{"compound": "Y4Te3Se2S2", "space_group": "C2/m", "method": "r2SCAN + SOC", "number density of carriers of each sign without doping at 900 K [cm^-3]": 2.3e+16}
{"compound": "rhombohedral K5CuSb2", "space_group": "No. 166", "method": "HSE06 + SOC", "S_a (undoped, 900 K) [μV/K]": -679, "undoped thermopower at 900 K with ∇T along c [μV/K]": -729}
{"compound": "rhombohedral K3(CO3)F", "space_group": "No. 167", "system": "n-type conduction", "method": "HSE06 + SOC", "peak thermoelectric power factor per relaxation time at 300 K [×10¹⁰ W/(m K² s)]": 3.2, "peak thermoelectric power factor per relaxation time at 600 K [×10¹⁰ W/(m K² s)]": 8.9, "peak thermoelectric power factor per relaxation time at 900 K [×10¹⁰ W/(m K² s)]": 16}
{"compound": "BaSi2P2", "space_group": "P42mc", "system": "electrons", "method": "HSE06 + SOC", "peak thermoelectric power factor per relaxation time at 300 K [×10¹⁰ W/(m K² s)]": 20, "peak thermoelectric power factor per relaxation time at 600 K [×10¹⁰ W/(m K² s)]": 43, "peak thermoelectric power factor per relaxation time at 900 K [×10¹⁰ W/(m K² s)]": 60}